DFT (r2SCAN) run on Li2PdH4 (Cmce, no. 64) finished: energy above the convex hull of competing phases = 29 meV/atom, Fermi-level density of states = 0.10 per eV per atom
DFT (r2SCAN) run on BaS8 (C2, no. 5) finished: energy above the convex hull of competing phases = 37 meV/atom
hybrid DFT (HSE06) run on CuHg2AlTe4 (I-42m) finished: energy above the convex hull of competing phases = 10 meV/atom
DFT (r2SCAN) run on TlFe2Te2 (Cmmm, no. 65) (remark: with spin-orbit coupling) finished: energy above the convex hull of competing phases = 52 meV/atom
DFT (r2SCAN) run on BeGaBO4 (R3, no. 146) finished: energy above the convex hull of competing phases = 16 meV/atom
DFT (r2SCAN) run on K2Na5F (P-3m1, no. 164) finished: energy above the convex hull of competing phases = 52 meV/atom, Fermi-level density of states = 0.40 per eV per atom
r²SCAN+rVV10 run on Cd4SbP3 (Pc) finished: energy above the convex hull of competing phases = 34 meV/atom
DFT (r2SCAN) run on HfTi2Nb4Mo (R3m, no. 160) finished: energy above the convex hull of competing phases = 60 meV/atom, crystal binding energy relative to isolated atoms = 5.86 eV/atom, Fermi-level density of states = 1.43 per eV per atom
hybrid DFT (HSE06) run on Zr4TeO11 (P-1, no. 2) finished: energy above the convex hull of competing phases = 62 meV/atom
hybrid DFT (HSE06) run on BaWNF5 (P2_1, no. 4) (remark: with spin-orbit coupling) finished: energy above the convex hull of competing phases = 31 meV/atom
DFT (r2SCAN) run on Re7Ir (P63/mmc) (remark: with spin-orbit coupling) finished: energy above the convex hull of competing phases = 44 meV/atom
DFT (r2SCAN) run on Ti4VC4 (C2/m, no. 12) finished: energy above the convex hull of competing phases = 38 meV/atom, Fermi-level density of states = 0.33 per eV per atom
hybrid DFT (HSE06) run on Pb4Zr3TiO12 (R3m) (remark: with spin-orbit coupling) finished: energy above the convex hull of competing phases = 55 meV/atom
r²SCAN+rVV10 run on AuAlTe2 (I-42d, no. 122) (remark: with spin-orbit coupling) finished: energy above the convex hull of competing phases = 53 meV/atom
r²SCAN+rVV10 run on PoTe (P-3m1, no. 164) (remark: with spin-orbit coupling) finished: energy above the convex hull of competing phases = 61 meV/atom
r²SCAN+rVV10 run on BeF2 (Cmc2_1, no. 36) finished: energy above the convex hull of competing phases = 44 meV/atom
DFT (r2SCAN) run on Re2Mn3Si (P6_3/mmc, no. 194) (remark: with spin-orbit coupling) finished: energy above the convex hull of competing phases = 53 meV/atom
DFT (r2SCAN) run on HfB2O5 (P21) finished: energy above the convex hull of competing phases = 52 meV/atom
DFT (r2SCAN) run on Ti2V2W3Zn (P4mm) (remark: with spin-orbit coupling) finished: energy above the convex hull of competing phases = 42 meV/atom
r²SCAN+U run on Bi2NiO4 (P4/ncc) finished: energy above the convex hull of competing phases = 72 meV/atom
DFT (r2SCAN) run on GdB3O6 (Cc, no. 9) finished: energy above the convex hull of competing phases = 105 meV/atom
r²SCAN+rVV10 run on Au2Sn (P-3m1, no. 164) (remark: with spin-orbit coupling) finished: energy above the convex hull of competing phases = 68 meV/atom
hybrid DFT (HSE06) run on MoGeAs (Cm, no. 8) finished: energy above the convex hull of competing phases = 38 meV/atom
r²SCAN+rVV10 run on CsBaP (P4/nmm, no. 129) finished: energy above the convex hull of competing phases = 49 meV/atom